Calculated properties

Calculations on dissociation of adsorbed COH into adsorbed OH and adsorbed C on the Si-terminated (112) surface of tetragonal WSi2 with rev-vdW-DF2 (remark: this method missed its lab check; the surface itself rearranges) yield an activation barrier from the adsorbed reactant of 0.96 eV.

With r2SCAN+rVV10, we obtain for the ligand transfer F* + Hacac → acac* + HF, which hands acac to a top Si atom (originally bonded to 3 O and 1 F) on α-cristobalite SiO2(101) slab with a surface concentration of 4.9 F atoms per nm² (surface area of 1.63 nm² per cell) (remark: not checked against measurements) an adsorption energy before reaction (negative if bound) of -0.56 eV, a reaction energy (from the separated reactants to the adsorbed products, before desorption) of 0.33 eV and a reaction energy (from the separated reactants to the separated products, in the surface's lowest form found) of 0.46 eV.